Within r²SCAN ΔSCF on r²SCAN+rVV10 geometries, a surface Ir atom (bonded to 9 Ir, and to N of the adsorbate; 0.1 Å above the adsorbate-free surface's top heavy atom) beside intact adsorbed tBuNH2 on adsorbate-free Ir(111) (coverage 0.98 per nm²) (remark: its lab check passed, but had no case like this) is found to have an Ir 4f7/2 core-level binding energy relative to EF (calibrated against one experimental peak) of 60.67 eV, an Ir 4f7/2 binding energy shift relative to the substrate peak of -0.14 eV, an Ir 4f7/2 initial-state shift vs. the substrate line of -0.23 eV and an Ir 4f7/2 final-state shift vs. the substrate line of 0.09 eV.